Formula	Symmetry	System	experimental value	Method	Result
LuNi3	Pm-3m	-	-	r2SCAN	ρ_calc 10.92 g/cm³; energy above the lowest-energy combination of other phases 135 meV atom⁻¹; atomization energy per atom 4.84 eV/atom; electronic density of states at the Fermi level N(E_F) 0.77 per eV per atom
PtTe2	P-3m1, trigonal	-	-	r²SCAN+D4	exfoliation energy 23.2 meV Å⁻²
Pt3AuSi	P4/nmm	(001) surface	-	r2SCAN	workfunction 5.01 eV
Nb3S6Sc	P6_322, hexagonal	-	-	r2SCAN	theoretical energy gap 0.37 eV
NNd	F-43m, cubic	-	NNd (rock salt, Fm-3m): formation enthalpy = -327 kJ/mol	r2SCAN	enthalpy of formation -1.41 eV/atom
IrLa31O48	R-3, rhombohedral	-	-	the study of doping limits (r²SCAN, against HSE06's band edges)	n-type doping limit below the conduction band minimum 2.41 eV
AlF32GeLiMgZn12	P1, triclinic	-	-	derived from HSE06, and from the study of self-trapping (r²SCAN+rVV10, with the carrier's self-interaction removed), with any spin-orbit correction	theoretical band gap (including any spin-orbit correction) minus the self-trapped hole level depth 1.57 eV
Ag6Al2Zr(110)	I4/mmm, tetragonal	-	-	PBEsol	workfunction 4.34 eV
ThTe4	I222	-	-	r²SCAN+rVV10	magnetic moment per atom 0.00 Bohr magnetons per atom
V5Si3	I4/mcm	(112) surface	-	r2SCAN	workfunction 3.97 eV
HfPTa2	Cmcm, orthorhombic	He interstitial defect	-	r2SCAN	Δμ_tot of the cell upon incorporation of a single He atom 0.00 Bohr magnetons
C12Ge2La3	P-3m1, trigonal	without spin polarization	-	r²SCAN+D4	ρ_calc 4.73 g/cm³; electronic density of states at the Fermi level N(E_F) 0.263 per eV per atom